Simulation summary

The reaction SiCl4 → SiCl3* + Cl* (opening one of the surface's Si-O bonds) on dehydrated surface of amorphous SiO2 bearing strained, exposed Si centers and 1.4 free OH groups per square nanometer (in-plane cell area 1.45 nm²) was studied in r²SCAN+rVV10 (remark: one patch of a glass that a learned potential made; the slab has a lower form), where its d_Si-O (new bond, product state) equals 1.62 Å and its d_Cl-Si (new bond, product state) equals 2.04 Å.